formula  system  theory  remark  result
uncovered (110) surface of SnO2 with the rutile structure  ordered monolayer of the carboxylic acid C12H24O3 (R-COOH → RCOO* + H*, R = 11-hydroxyundecyl, H* on a surface anion), 3.11 molecules per nm², 2 per cell  rev-vdW-DF2  not checked against measurements; sensitive to the slab's thickness  energy change per molecule on reaction of the gas with the uncoated surface (negative if energy is released) -3.22 eV; ΔE_rxn per unit area (vs uncoated surface + gas, negative if exothermic) -10.0 eV/nm²
bare wurtzite ZnO(10-10)  ordered monolayer of the carboxylic acid C13H10O2 (R-COOH → RCOO* + H*, R = biphenyl-4-yl, H* on a surface anion), 2.98 molecules per nm², 1 per cell  BEEF-vdW on rev-vdW-DF2 geometries  not checked against measurements  energy change per molecule on reaction of the gas with the uncoated surface (negative if energy is released) -2.69 eV
bare Pt(111) surface  ordered monolayer of the phosphonic acid C11H25O3P (R-PO(OH)2 → RPO3H* + ½ H2, R = undecyl), 3.75 molecules per nm², 1 per cell  BEEF-vdW on rev-vdW-DF2 geometries  not checked against measurements  energy change per molecule on reaction of the gas with the uncoated surface (negative if energy is released) -1.00 eV; work function of the surface without the monolayer 5.92 eV
bare Al(111) surface  ordered monolayer of the thiol C11H25NS (R-SH → RS* + ½ H2, R = 11-aminoundecyl), 3.63 molecules per nm², 1 per cell  rev-vdW-DF2  not checked against measurements; a thicker slab binds a little more weakly  energy change per molecule on reaction of the gas with the uncoated surface (negative if energy is released) -2.21 eV; ΔE_rxn per unit area (vs uncoated surface + gas, negative if exothermic) -8.0 eV/nm²